[HSE06+D3(BJ)] VSnNbS6 in Cm: largest single-site spin moment (m_max) = 1.606 μ_B
[PBEsol] NaPuCO5 in P63/mmc, under biaxial strain of +2.4% in the (11-20) plane: largest single-site spin moment (m_max) = 2.364 μ_B, energy difference ΔE with respect to the unstrained lattice = 3.638 meV atom⁻¹, average in-plane stress (σ_xx + σ_yy)/2 (tensile > 0) = 1.825 GPa
[HSE06] MnZn3Te2Se2 in Cmm2, on the lattice of MnNi3Te2Se2: largest single-site spin moment (m_max) = 4.306 μ_B
[PBEsol] MgFeCu2N in P4/mmm (remark: doubtful: two programs disagree under PBEsol): largest single-site spin moment (m_max) = 1.536 μ_B
[r2SCAN] TaCoNiGa in F-43m, at the lattice parameters of TaCoNiAl: largest single-site spin moment (m_max) = 1.299 μ_B
[HSE12] V4CdO10 in Amm2, +1.5% [001] uniaxial strain, lateral dimensions fixed: largest single-site spin moment (m_max) = 0.787 μ_B
[SCAN+rVV10] Cs2RbVOF5 in I4mm: largest single-site spin moment (m_max) = 1.038 μ_B
[TASK] GdCuSTe in R-3m: largest single-site spin moment (m_max) = 6.766 μ_B
[DD-r2SCANH] CsYMnCl6 in P-31c: largest single-site spin moment (m_max) = 4.644 μ_B
[r2SCAN+SOC] C8H32B6CrO2 in P21/c, at 1.5 GPa (remark: not the ground state; doubtful: the cells may be in different spin or electronic states, so their differences needn't come from the stated change): largest single-site spin moment (m_max) = 3.579 μ_B, maximum absolute m_orb over all atomic sites = 0.017 μ_B
[PBEsol+SOC] Sr2CoGa2O6 in C2/m: largest single-site spin moment (m_max) = 2.544 μ_B, maximum absolute m_orb over all atomic sites = 0.153 μ_B
[LDA] Na2LiFeH6 in P-3m1, 120° spin spiral: largest single-site spin moment (m_max) = 0.993 μ_B
[PBEsol+SOC] CsIrF6 in R-3m, -0.75% [0001] uniaxial strain: largest single-site spin moment (m_max) = 0.688 μ_B, maximum absolute m_orb over all atomic sites = 0.264 μ_B
[PBEsol+SOC] RaVF6 in R-3m: largest single-site spin moment (m_max) = 0.950 μ_B, maximum absolute m_orb over all atomic sites = 0.078 μ_B
[HSE06] Zn2MnO3 in P-3m1: largest single-site spin moment (m_max) = 4.554 μ_B
[LDA] C30H15IN9 in P1, at 3 GPa: largest single-site spin moment (m_max) = 0.000 μ_B